revPBE+D3 predicts that In4Se3S (C2/m) has a harmonic average of the effective mass of holes over crystal directions of 0.213 mₑ.
LDA (VWN) predicts that the (100) face of ε-Au3In (film 4.7 angstroms in thickness) (remark: doubtful: it includes the strain energy of another functional's geometry) has a surface energy σ of 1.0 J/m2.
HSE06@PBE predicts that a neutral Zn-on-Hg antisite in HgZn3Se2Te2 (Pmm2) (32-atom cell) has a computed largest energy gap near the Fermi level of 1.243 eV and a computed gap between the highest occupied and lowest unoccupied levels of 1.243 eV.
DFT-PBEsol gives the (0001) face of C40 VSi2 (P6222, hexagonal) (film 6.3 angstroms in thickness) a surface energy σ of 2.4 J/m2.
PBE+D3(BJ) predicts that a nanosheet of TiSn2S6 (C2/m, monoclinic) (2-layer) has an effective mass of electrons of 1.02 mₑ.
DFT-PBEsol predicts that Al4As3P (Pm-3m) has a bulk modulus of 93 GPa.
DFT-PBEsol gives zinc replacing indium in ordered Sc0.75In0.25N (R-3m, rhombohedral) (site fraction 1/4) a lattice parameter along the a axis of 3.196 Å, a c of 30.93 Å, a ⟨d_NN⟩ (dopant site, 6-fold coordination) of 2.287 Å and a change in average atomic volume of -1.209 %.
DFT-PBEsol gives a neutral carbon vacancy (site 2 of 3) in SiC (P3m1, trigonal) (C-rich limit, 24-atom supercell) (remark: doubtful: it includes the strain energy of another functional's geometry) a ΔE_f of 2.8 eV.
LDA (VWN) gives the (0001) face of hexagonal Y2O3 (P-3m1, trigonal) (film 17.4 angstroms in thickness) (remark: doubtful: it includes the strain energy of another functional's geometry) a surface energy σ of 1.1 J/m2. In the lab, Y2O3 (cubic, Ia-3) shows a mean surface energy of 1.66 J/m² (surface enthalpy).
PBE0@PBE predicts that a nanosheet of ordered Mo0.25W0.75S2 (R3m, rhombohedral) (2-layer) has an electron affinity of 3.3 eV.
r²SCAN+D3(BJ) predicts that a neutral hydrogen vacancy in hexagonal H2CdO2 (calculated in a cell of 30 atoms) has a total magnetization of the cell of 0.996 μ_B and a highest spin moment of any atom of 0.697 μ_B.
DFT-PBE gives ordered GaAlSi0.5Ge0.5O5 (P1, triclinic) an effective mass of electrons of 0.38 mₑ.